First-principles data

According to r2SCAN, ScAl5N6 (P-4m2) (-1.6% biaxial strain in the (110) plane) has a wavenumber of the lowest-lying optical phonon at the Brillouin zone centre (negative if imaginary) of 124.1 cm⁻¹, a direction-averaged lattice contribution to the thermal conductivity at 300 K of 115.9 W/(m K), an in-plane (⊥ c) lattice thermal conductivity at 300 K of 149.0 W/(m K), a c-axis component of the lattice thermal conductivity tensor at 300 K of 49.61 W/(m K) and a mean phonon thermal conductivity κph at 300 K, excluding phonon-isotope scattering of 116.0 W/(m K).

At the r2SCAN+D3(BJ) level, BiInSb₂S₆ (R3m, rhombohedral) shows a harmonic mean of the directional hole effective masses of 1.513 m_0.

At the r2SCAN level, Ca₂PdCuAl₄ (Amm2, orthorhombic) shows a ΔHf of -0.54 eV per atom.

According to HSE06, Ta₃Ni (P4/mmm, tetragonal) has a cell volume per atom of 16.2 Å3/atom.